{"compound": "Pd4Pt2Ge2Si", "space_group": "Pm, No. 6", "method": "GGA-PBE", "formation enthalpy [eV/atom]": -0.54}
{"compound": "Co2PtNi9", "space_group": "P4/mmm", "method": "GGA-PBE", "formation enthalpy [eV/atom]": -0.01}
{"compound": "RuCa2O4", "space_group": "I4/mmm, No. 139", "method": "SevenNet-l3i5 (machine-learned potential)", "formation enthalpy [eV/atom]": -2.06}
{"compound": "GaInPSb", "space_group": "Pmm2, No. 25", "method": "r2SCAN meta-GGA", "formation enthalpy [eV/atom]": -0.25}
{"compound": "Fe2Ga", "space_group": "Cmmm", "method": "GGA-PBEsol", "formation enthalpy [eV/atom]": 0.00}
{"compound": "GaAgSSe", "space_group": "R3m, No. 160", "method": "DFT-LDA", "formation enthalpy [eV/atom]": -0.14}
{"compound": "TlCe3", "space_group": "Pm-3m, No. 221", "method": "r2SCAN meta-GGA", "remark": "doubtful: it includes the strain energy of another functional's geometry", "formation enthalpy [eV/atom]": -0.22}
{"compound": "HfO2", "space_group": "P4_2/nmc, No. 137", "method": "GGA-PBEsol", "remark": "doubtful: it includes the strain energy of another functional's geometry", "formation enthalpy [eV/atom]": -3.52, "observed": "HfO2 (monoclinic, P21/c): formation enthalpy = -1144.7 kJ/mol (298 K)"}
{"compound": "SnHgZn4S6", "space_group": "P-3m1, No. 164", "method": "GGA-PBE", "formation enthalpy [eV/atom]": -0.38}
{"compound": "TiBeN2", "space_group": "P-6m2, No. 187", "method": "PBE+D3(BJ)", "remark": "doubtful", "formation enthalpy [eV/atom]": -0.40}
{"compound": "InAl3N4", "space_group": "P-43m, No. 215", "method": "PET-OMat-S (machine-learned potential)", "formation enthalpy [eV/atom]": -1.02}
{"compound": "InGa2AlSb4", "space_group": "P1", "system": "P1 order with 56% unlike pairs", "method": "r2SCAN meta-GGA", "formation enthalpy [eV/atom]": -0.23}